DFT results

| compound | symmetry | case | theory | remark | result |
|---|---|---|---|---|---|
| isolated neutral Sr–In atom pair | - | lowest state identified, atoms colliding head-on, vs. initial relative kinetic energy | scalar-relativistic r²SCAN | not checked against measurements | closest-approach distance at 1 eV 2.389 Å; closest-approach distance at 3 eV 2.174 Å; closest-approach distance at 10 eV 1.850 Å; closest-approach distance at 30 eV 1.531 Å; closest-approach distance at 100 eV 1.198 Å; closest-approach distance at 300 eV 0.933 Å |
| wurtzite GaN | - | vacant N site complexed with a vacant Ga site, net spin moment: 1 μB for charge +3, 2 μB for charge +2 | HSE06 | the spin is unsure; may be a broken-symmetry spin state; such energies were too low in their lab check | E_em for electron capture at q = +3 (vertical, if radiative) 2.64 eV; E_abs for hole photoemission to the valence band from q = +3 (vertical) 0.58 eV |
| amorphous Si3N4 with 4.3×10¹⁴ cm⁻² NH2 and 4.3×10¹⁴ cm⁻² NH | - | reaction [CH3O3S]* + MoCl5 → Cl* + [CH3O3S]MoCl4 at a full inhibitor layer of methanesulfonic acid (bound by MeSO3H + NH2* → CH3SO3* + NH3; 3.4 per nm²), cell footprint 1.16 nm², gas pressure set to 10 Pa | transition-state theory on optB88-vdW//r²SCAN+rVV10 | not checked against measurements; its edge-sharing tetrahedra may be unusually reactive; one patch of a glass that a learned potential made; the slab has a lower form; with estimated vibrations | base-10 logarithm of the unimolecular rate constant from the adsorbed state in s⁻¹ at 400 °C -3.2 |
| the gas-phase dissociation C2F5CN → C2F5 + CN | - | parent molecule: pentafluoropropionitrile | PBE0-D3(BJ)//ωB97X-D3(BJ) | not checked against measurements | BDE at 0 K 4.74 eV |
| interstitial N in a stack of monoclinic HfO2(010) between Mo(110) electrodes with 5.6 more O per nm² | - | 1.2 Å from the electrode's outer plane at interface 1, 9.4×10¹³ per cm² | PBEsol | one site in one model; includes another atom's leaving its site | Bader charge transfer from defect to electrode, in electrons gained by the electrode -1.21; net atomic charge of N from Bader analysis -1.41 e |
| reaction SiC* → C* + Si* on Co/Si-terminated CoSi(100) | - | - | harmonic transition-state theory on RPBE//rev-vdW-DF2 | the surface itself rearranges | common logarithm of the rate constant of the back reaction in s⁻¹ per site, at 300 °C and unit coverages 10.9 |
| amorphous In-Ga-Zn oxide (In:Ga:Zn = 1:2:1) | - | Ga atom (bonded to 4 O; 3.93 Å from the defect) at interstitial H (charge -1; as a hydroxyl; nearest metals Zn at 2.3 Å, Zn at 2.4 Å, Ga at 2.5 Å, In at 2.7 Å and In at 3.0 Å) | HSE06 on r²SCAN geometries | such values missed their lab check; a learned potential made the glass; metals trap two of the electrons, and in HSE06 such forms are almost never as stable as charge +1 | ⁷¹Ga QCC (C_Q) 6.5 MHz |
| clean (110) surface of tungsten | - | reaction [C2H5O]* + MoCl5 → Cl* + [C2H5O]MoCl4 at a full inhibitor layer of ethanol (bound by EtOH → C2H5O* + ½ H2; 6.7 per nm²), 1.48 nm² supercell | rev-vdW-DF2//r²SCAN+rVV10 | not checked against measurements; other bonds change too | energy change of reaction from isolated reactants to adsorbed products -1.63 eV |
| isolated neutral Cu–Bi atom pair | - | state: lowest found, energy reference: free atoms | scalar-relativistic PBE0 | not checked against measurements | E_int at R = 0.8 Å 519.3 eV; E_int at R = 0.9 Å 321.7 eV; E_int at R = 1 Å 201.7 eV |
| CHCCH adsorbed on Si-terminated CoSi2(111) with 16.1 × 10¹⁴ atoms/cm² of predeposited Si | - | surface cell area 1.12 nm² | rev-vdW-DF2 | this method missed its lab check on clean surfaces | formation energy w.r.t. CH4(g) + H2(g) 4.46 eV; weakening of adsorption relative to the clean surface (positive if weaker) 0.22 eV |
| H-passivated Si(100)-2×1 with each dimer atom bonded to one H | - | reaction Si2H6 → SiH2(SiH3)* + H* (opening one of the surface's Si-Si bonds), 1.18 nm² supercell | HSE06-D3(BJ)//r²SCAN+rVV10 | r2SCAN+rVV10 missed its lab check on barriers | activation energy from the adsorbed state 2.26 eV; apparent activation energy relative to the separated reactants 1.73 eV |
| gaseous SnMe3(OSiH3) | - | name: trimethyl(siloxo)tin | r²SCAN-D4//ωB97X-D3(BJ) | not checked against measurements; the ion is at best metastable | first VDE of the corresponding monoanion 1.73 eV |
| an isolated pair of neutral As and Bi atoms | - | lowest electronic state found | scalar-relativistic r²SCAN | - | HOMO level at 0.8 Å separation -2.45 eV; HOMO level at 0.9 Å separation -2.69 eV; HOMO level at 1 Å separation -3.02 eV; HOMO level at 1.1 Å separation -3.41 eV; HOMO level at 1.2 Å separation -3.80 eV; HOMO level at 1.3 Å separation -4.18 eV |
| polar orthorhombic (Pca21) HfO2 with Si on 6.25% of the cation sites | - | (001) film at -1% biaxial strain, one quasi-random Hf30Si2O64 cell, uniform polarization reversal through the tetragonal structure | PBEsol | the same calculation in r2SCAN+rVV10 missed its lab check; the tetragonal structure is distorted; real films switch at far lower fields | E_c,int from the path's maximum slope, forward direction 13.2 MV/cm; intrinsic coercive field from the maximum slope of the switching path, backward 17.1 MV/cm |
| amorphous phase of In-Ga-Zn-O with 1:4:1 cation stoichiometry | - | O atom (bonded to 1 In and 2 Ga; 3.59 Å from the defect) at an O vacancy (charge +2; the missing O was bonded to 3 Ga; nearest metals Ga at 1.8 Å, Ga at 2.1 Å, Ga at 2.3 Å, In at 2.8 Å and Ga at 3.3 Å) | r2SCAN | such values missed their lab check; a learned potential made the glass; includes a lasting rearrangement of the glass | NQCC C_Q for ¹⁷O 5.33 MHz; asymmetry η_Q of the quadrupole coupling tensor 0.24 |
| amorphous WO3 slab with a surface OH density of 4.1 per nm², modeling the native oxide on tungsten | - | reaction Hf(MeCp)2Me(OMe) → Hf(MeCp)2(OMe)* + Me* (Hf(MeCp)2Me(OMe) = methoxo(methyl)bis(methylcyclopentadienyl)hafnium), cell footprint 1.46 nm², gas pressure set to 10 Pa | transition-state theory on rev-vdW-DF2//r²SCAN+rVV10 | this method missed its lab check on sticking probabilities; a lower path may exist; one patch of a glass that a learned potential made; with estimated vibrations | base-10 logarithm of the unimolecular rate constant from the adsorbed state in s⁻¹ at 250 °C 0.3 |
| gaseous SiF3(NEt2) | - | name: (diethylamino)trifluorosilane | binary-encounter-Bethe (BEB) theory on Hartree-Fock orbitals with an ωB97M-V threshold | not checked against measurements | total EI cross section (10 eV) 0.0962 Å²; total EI cross section (12 eV) 0.361 Å²; total EI cross section (15 eV) 1.00 Å²; total EI cross section (20 eV) 3.63 Å²; total EI cross section (30 eV) 9.07 Å²; total EI cross section (50 eV) 14.5 Å² |
| melt-quenched amorphous InGaZnO4 (quench rate 3 K/ps) | - | O atom (bonded to 2 Ga and 1 Zn; 2.90 Å from the defect) at an O vacancy holding one H (charge -1; as H on metal; the missing O was bonded to 2 In and 1 Zn; nearest metals Zn at 1.4 Å, Ga at 1.5 Å, In at 2.4 Å, Zn at 2.9 Å and Zn at 3.5 Å) | LAK on r²SCAN geometries | such values missed their lab check; a learned potential made the glass; metals trap two of the electrons, and in HSE06 such forms are almost never as stable as charge +1 | NQCC C_Q for ¹⁷O 3.64 MHz |
| HfCl4 adsorbed on hydroxylated m-ZrO2(-111), 4.5 bridging OH nm⁻² | - | molecular adsorption, coverage 0.75 nm⁻² | r²SCAN+rVV10 | a bond of the surface opens | adsorbate charge state from Bader charge analysis (net charge, electron gain negative) -0.18 e; adsorption-induced vacuum level shift 1.14 eV |
| polar orthorhombic Hf0.5Zr0.5O2 (space group 29) with cation-site Er at 6.25% and compensating O vacancies on 1.56% of the O sublattice | - | zero stress, one Hf15Zr15Er2O63 SQS supercell, coherent switching, oxygen moving across the cation planes, Pbcm pathway | LDA | not checked against measurements | switching barrier E_b 147.0 meV per formula unit; energy offset of the reversed-polarization state from the starting state, without dopant migration 3.0 meV per formula unit; switched charge density along c divided by two (P_s) 66.3 μC cm⁻² |
| gas-phase reaction SiH2Cl2 → SiHCl + HCl | - | - | RPBE//PBE0-D3(BJ) | the same calculation in ωB97M-V missed its lab check on main-group barriers | ΔH‡ at 298 K for one step 250.1 kJ/mol |
| product complex for the gas-phase ligand-exchange reaction TiCl4 + AlH(CH3)2 → TiHCl3 + Al(CH3)2Cl | - | multiplicity = 1 | ωB97X-D3(BJ) | - | Ti–Cl separation for the bond that undergoes scission in the reaction 2.41 Å; Mayer bond order (MBO) of the Ti–Cl bond cleaved during the reaction 0.66; Al–H separation for the bond that undergoes scission in the reaction 4.32 Å; Mayer bond order (MBO) of the Al–H bond cleaved during the reaction 0.00; distance between the Ti and H atoms that become bonded in the reaction 1.63 Å; bond order (Mayer) of the Ti–H bond formed on going from reactants to products 0.96 |
| gaseous Nb(SH)3 | - | name: tris(sulfanyl)niobium | r²SCAN-D4//ωB97X-D3(BJ) | the singlet is spin-contaminated, so the true gap is probably about twice this; the neutral has a lower form | singlet–triplet electronic energy gap (E_S − E_T) 0.26 eV |
| isolated neutral Ar–Sn atom pair | - | state: lowest found, energy reference: free atoms | scalar-relativistic CCSD(T) | not checked against measurements | E_int at R = 2 Å 3.717 eV; E_int at R = 2.2 Å 1.764 eV; E_int at R = 2.4 Å 0.812 eV; E_int at R = 2.6 Å 0.345 eV; E_int at R = 2.8 Å 0.120 eV; E_int at R = 3 Å 0.017 eV |
| Zr2InN | P63/mmc | r2SCAN structure | r²SCAN + spin-orbit coupling | - | resistivity–mean free path product for transport along a, constant-λ approximation 19.3 ×10⁻¹⁶ Ω m²; (ρ₀λ)_c, constant mean free path 16.8 ×10⁻¹⁶ Ω m²; resistivity-mean free path product ρλ in the constant-λ approximation (from the orientationally averaged conductivity) 18.4 ×10⁻¹⁶ Ω m² |
| excess Au atom in non-crystalline As2Se3 | - | total charge +3, E_F halfway between the band edges, sample mean over cells with the metal at each cell's lowest-energy site | DD-PBE0 on r²SCAN geometries | not checked against measurements; a learned potential made the glass; the guest binds to a flaw of the glass in some cells | solution energy referenced to the isolated Au atom -1.04 eV |
| amorphous Ta2O5 with 4.7 OH per nm² | - | reaction HfCp(NMe2)3 → Hf(C5H5)(NMe2)2* + NMe2* (HfCp(NMe2)3 = (cyclopentadienyl)tris(dimethylamido)hafnium), 1.27 nm² cell | r²SCAN+rVV10 | not checked against measurements; one patch of a glass that a learned potential made; the slab has a lower form | energy change of reaction from isolated reactants to adsorbed products -2.01 eV |
| O on S's site beside O on S's site in the same plane in free-standing monolayer 2H-MoS2 | - | - | HSE06 | such sites, shapes and spins missed their lab check | M_tot (spin only, q = +1) 1 Bohr magnetons; M_tot (spin only, q = 0) 0.0 Bohr magnetons |
| ferroelectric LiNbO3 | R3c | Ge on Nb's site | DD-RSH-CAM | this method missed its lab check | charge-state transition level (+3/+2) referenced to the VBM 2.31 eV; charge-state transition level (+3/+2) under the CBM 3.98 eV; charge-state transition level (+2/-1) referenced to the VBM 2.31 eV; charge-state transition level (+2/-1) under the CBM 3.98 eV |
| monoclinic Ga2O3 | - | Mo-on-Ga substitution, 4i site, CN = 4 (O), d_avg = 1.85 Å, optimal growth limit for incorporation, with μ_Mo − μ_Mo(elemental) = -0.08 eV and μ_Ga − μ_Ga(elemental) = -0.52 eV | r²SCAN with HSE06 band edges | not checked against measurements | formation energy E_f of the defect with charge +2 for a Fermi level at the top of the valence band -4.18 eV; formation energy E_f of the defect with charge +1 for a Fermi level at the top of the valence band -1.42 eV; ΔH_f (E_F = E_VBM + E_g/2) 0.01 eV |
| a-SiO2 slab carrying 1.4 free OH per nm² of surface | - | etch step (*O)3SiF + HF(g) → (*O)2SiF2 + *OH (HF breaking the Si-O back bond), Si site with initial bond lengths Si-F 1.58 Å and Si-O 1.63, 1.63, 1.65 Å, breaking the 1.65 Å bond, 1.45 nm² cell | RPBE//r²SCAN+rVV10 | r2SCAN+rVV10 missed its lab check on barriers; one patch of a glass that a learned potential made; one site of one small amorphous model; other bonds change too; the surface is metastable, as it has a lower form | activation barrier relative to the adsorbed reactants 1.48 eV; E_TS (relative to separated reactants) 1.17 eV; energy barrier for the reverse reaction 2.71 eV |
| Ge (Fd-3m) doped with 1.56 at.% substitutional Tl (6.8×10²⁰ cm⁻³) | - | neutral dopants in a periodic supercell, undoped r2SCAN lattice parameters, without SOC, CBM taken at L | HSE06 on r²SCAN geometries | not checked against measurements; the band edge that is followed isn't the host's outermost in this method | calculated undoped host band gap 0.734 eV |